compound	space group	case	theory	magnetic moment per atom [μB/atom]
trigonal Ni-Co-In compound NiCoIn	#156	-	PBEsol	0.51
rhombohedral copper chromium sulfide CuCrS2	#160	+3% (0001) biaxial strain	r2SCAN	0.75